Computed values

Q: What does r2SCAN meta-GGA give for Al<sub>2</sub>AuSc [Cmcm]?
A: The heat of formation is -0.67 eV per atom.

Q: What does r2SCAN+DMFT at 600 K with no U on the anions give for NiV2Te2O10 [P-1]?
A: The E(α = 5 μm⁻¹) in DMFT (insulator) is 2.5 eV, the solar-weighted absorptance of a 200 nm layer from dynamical mean-field theory is 22 %, the DMFT-calculated linear absorption coefficient for 633 nm light is 0.0 per μm, the DMFT-calculated reflectivity R at λ = 633 nm is 22 % and the E<sub>g</sub> (paramagnetic, DMFT optics) is 2.1 eV.

Task: estimate the HSE06 hybrid DFT result for BrCuO<sub>2</sub>Sr<sub>2</sub> [R-3m].
Answer: heat of formation -2.17 eV per atom

Task: estimate the r2SCAN0 result for Ca<sub>3</sub>MgO<sub>4</sub> [Cmmm].
Answer: heat of formation -3.07 eV per atom

Task: estimate the r2SCANh result for O<sub>6</sub>Pb<sub>2</sub>SbTm [C2/c] (remark: 4f levels left out).
Answer: computed direct gap E<sub>g</sub>^dir 3.98 eV and computed band gap in the presence of spin-orbit coupling 3.75 eV

Task: estimate the r2SCAN with independent particles and HSE06's gap, where absorption reaches 1 per μm result for O<sub>5</sub>STi [Pnma] (gap: HSE06, wavelength: 589, thickness: 500).
Answer: absorption onset (α = 1 μm⁻¹) 3.79 eV

Q: What does anisotropic Eliashberg theory in r2SCAN give for AlNTi<sub>3</sub> [Cmcm]?
A: The T<sub>c</sub> (anisotropic Eliashberg, r2SCAN, any SOC correction included) is 0.1 K.

Q: What does r2SCAN, with independent particles give for Cu<sub>5</sub>Si<sub>2</sub> [Cmcm]?
A: The film extinction coefficient at 365 nm is 2.73 and the film RI at 365 nm is 1.91.

Task: estimate the r2SCAN's bands fitted to HSE06's (with spin-orbit coupling) result for monoclinic LaO<sub>4</sub>V (temperature: 900, bands: hse06, doping: 19).
Answer: HSE06+SOC band gap of the bands used (negative for band overlap) 5.15 eV

Task: estimate the r2SCAN+rVV10 result for the (113) surface of Mg3CdTe4 [P-4m2].
Answer: surface energy 0.53 J m-2

Q: What does r2SCAN, for the best-conducting or the mean polarisation give for BaNaNb<sub>2</sub>O<sub>6</sub> [P4/mmm] (wavelength: 633, thickness: 10)?
A: The E<sub>pl</sub> of the lowest plasmon mode (best-conducting or average polarization) is 1.79 eV.

Q: What does r2SCAN, from the optical spectrum give for Ba3Al3Si2 [P63/mmc]?
A: The ω<sub>p</sub>,intra is 2.33 eV.

Task: estimate the r2SCAN meta-GGA result for a (001)-oriented C<sub>2</sub>CoTa<sub>4</sub> surface [Cmcm].
Answer: surface energy 3.01 J m-2

Task: estimate the HSE06+D3 result for In<sub>2</sub>Te<sub>3</sub> [P-3m1].
Answer: heat of formation -0.32 eV per atom
When In2Te3 (cubic, F-43m) is measured, the formation enthalpy is -191 kJ/mol.

Q: What does r2SCAN+rVV10 give for Ba4SrO5 [R-3m]?
A: The net magnetic moment μ is 0.00 μB/atom.

Q: What does r2SCAN meta-GGA give for In<sub>3</sub>O<sub>5</sub>Rb [Pnma]?
A: The net magnetic moment μ is 0.00 μB/atom.

Q: What does r2SCAN+U give for SrCu3Sn4O12 [Im-3]?
A: The net magnetic moment μ is 0.15 μB/atom.

Q: What does a photodiode's simulation (drift-diffusion, with HSE06's gap and carriers and r2SCAN+rVV10's spectrum) give for BaYAgTe3 [Cmcm]?
A: The bandwidth × quantum efficiency is 0.00 GHz and the quantum efficiency at a wavelength of 850 nm is 0.00 %.

Task: estimate the Eliashberg theory (on r2SCAN's linear response, with PBEsol's spin-orbit correction) result for NbPtGe [Pnma].
Answer: Sommerfeld constant from r2SCAN with any spin-orbit coupling correction included 7.84 mJ/(mol K²), T<sub>c</sub> (anisotropic Eliashberg, r2SCAN, any SOC correction included) 6.3 K, EPC constant λ 1.04, r2SCAN-based isotropic Migdal–Eliashberg critical temperature corrected for spin-orbit interaction where applicable 5.9 K, superconducting gap variation across the Fermi surface (r2SCAN, SOC-corrected where applicable) 34 % and London magnetic penetration depth of the defect-free crystal (r2SCAN plus any SOC correction) 118 nm

Q: What does r2SCAN+rVV10 give for PbTeY<sub>2</sub> [I4<sub>1</sub>/amd]?
A: The net magnetic moment μ is 0.00 μB/atom.

Q: What does Meep, on r2SCAN give for Hf<sub>6</sub>N<sub>5</sub> [C2/m]?
A: The dense-line contrast of the mask is 99.9 % and the mask's best-focus shift between two pitches is 8.9 nm.

Q: What does full matrix elements in PBEsol, on HSE06's bands give for AgBaFSe [P4/nmm]?
A: The mobility of electrons from a full-matrix-element calculation is 64 cm2/V·s.

Q: What does r2SCAN+U give for Mg<sub>30</sub>O<sub>32</sub>SnZn [P4/mmm]?
A: The lattice thermal conductivity along the a axis at 300 K from the Boltzmann transport equation with r2SCAN+U is 9.53 W/m-K, the b-axis lattice thermal conductivity κ<sub>l</sub> at T = 300 K from Boltzmann transport theory at the r²SCAN+U level is 9.53 W/m-K, the c-axis lattice thermal conductivity at 300 K from the Boltzmann transport equation with r2SCAN+U is 10.81 W/m-K, the lattice thermal conductivity along the most conductive direction at 300 K (BTE, r2SCAN+U) is 10.81 W/m-K, the thermal-conductivity-weighted median phonon mean free path Λ<sub>50</sub> at 300 K (Boltzmann transport, r2SCAN with Hubbard U) is 66.8 nm and the orientation-averaged κ<sub>ph</sub> at 300 K with all elements monoisotopic (Boltzmann transport, r2SCAN with a Hubbard U correction) is 10.17 W/m-K.

Q: What does r2SCAN meta-GGA give for Sr2Ti6O13 [C2/m]?
A: The crystallographic density D<sub>x</sub> is 4.33 g/cm3, the signed distance to the hull of all other phases (positive above) is 8 meV per atom and the cohesive energy is 6.62 eV per atom.